First-principles data

Compound, Space group, Case, Method, Remark, Result
rhombohedral Nb2CSe2, R-3m, "two-dimensional crystal, 3 monolayers", r²SCAN+rVV10, doubtful: the differences between the cells may be largely numerical noise or rounding, work function 5.2 eV
tetragonal ordered LaP0.5As0.5, P4/mmm, -, PET-OMat-S (machine-learned potential), -, volume 29 Å³ per atom
YSc2Ni3, -, "(110) thin film, film thickness ~9 Å", r2SCAN, -, work function 3.3 eV
Co2NiSi3, -, "(11-20) thin film, approximately 8 Å thick, {110} in cubic notation", PBEsol, -, density of states within about 0.2 eV of the Fermi level 0.681 states/eV per atom
cubic CuPtSb, F-43m, -, HSEsol, -, density of states within about 0.2 eV of the Fermi level 0.366 states/eV per atom; mean Fermi velocity 11.19 10⁵ m/s
hexagonal TiNiGe, P-62m, -, HSE06, -, density of states within about 0.4 eV of the Fermi level 0.378 states/eV per atom; shear modulus (Hill average) 84.98 GPa; Young's modulus (Hill average) 219.3 GPa; elastic constant C11 263.1 GPa; elastic constant C12 112.7 GPa; elastic constant C13 139.9 GPa
orthorhombic ordered Cd0.25Zn0.75S (010) surface, Pmn21, thickness t = 13.4 Å, PBEsol, -, surface energy 0.6 J/m²
V2W5, -, "(001) film, about 14 Å thick ({310} on the underlying cubic axes), with Mo for the outermost W", HSE06, -, computed band gap 0.0 eV
cubic MgHfPtPd, F-43m, "neutral platinum antisite on the hafnium site, 32-atom simulation cell", HSE06, -, density of states within about 0.4 eV of the Fermi level 0.424 states/eV per atom
As3Se4, -, "arsenic-site antimony (site 1 of 2) in a sheet, 1-in-12 replacement", HSE06, doubtful, density of states within about 0.4 eV of the Fermi level 0.325 states/eV per atom
tetragonal Fr2AsCl5, I4mm, "neutral vacant chlorine site (site 1 of 2), 32-atom simulation cell", r²SCAN+rVV10, -, net spin moment of the cell 1 μB; largest spin moment on one atom 0.477 μB
KSrBr3, R-3, "neutral Sr vacancy, 30-atom cell", CAM-B3LYP, -, computed widest gap near the Fermi level 6.058 eV; computed gap between filled and empty levels 6.058 eV
triclinic KHSe3, P-1, "neutral fluorine at an interstitial site, 30-atom simulation cell", PBEsol, -, largest shift of a host atom 1.274 Å
L12 Ni3Ge, Pm-3m, "As substituting for Ge, 25% As", HSE03, "doubtful: the average over energy may be far from the value at the Fermi level itself, and can even change the other way", density of states within about 0.4 eV of the Fermi level 0.376 states/eV per atom
3R-CuGaO2, -, "copper-site rhodium, with 14.3% rhodium", HSE06, -, computed gap between filled and empty levels 1.012 eV; net spin moment of the cell 0.000 μB; largest spin moment on one atom 0.000 μB
La2PdAs2, P63/mmc, "neutral As-on-Pd antisite, 30-atom cell", optB88-vdW, -, density of states within about 0.4 eV of the Fermi level 0.295 states/eV per atom
trigonal La3Rh2PtSn3, P31m, "neutral platinum antisite on the rhodium site, 27-atom cell, μ_i = μ_i(pure element)", PBEsol, -, formation energy -0.7 eV
monoclinic La3Cu4Zn7, C2/m, "neutral vacant lanthanum site (site 1 of 2), 28-atom simulation cell", SG4, -, density of states within about 0.4 eV of the Fermi level 0.541 states/eV per atom
monoclinic AgAs2 (100) surface, P21/c, thickness t = 11.7 Å, PBEsol, -, mean distance to the nearest neighbour 2.471 Å; distance between the film's outermost nuclei 9.180 Å; shortest distance between two atoms 2.442 Å
hexagonal W2Ru3Co3, P-6m2, -, PBEsol, -, density of states within about 0.4 eV of the Fermi level 0.931 states/eV per atom
trigonal Li2BaSrSb2 (11-20) surface, P-3m1, thickness t = 7.2 Å, LDA, -, electron affinity 3.1 eV
orthorhombic CaMgSb2, Pmmn, -, PBEsol, -, bulk modulus 41 GPa
cubic WMn2Si, Fm-3m, -, PET-OMat-S (machine-learned potential), -, formation energy -0.3 eV per atom
CaScAu4, -, "(110) film, about 10 Å thick, with Ag for the outermost Au", HISS, -, work function 3.6 eV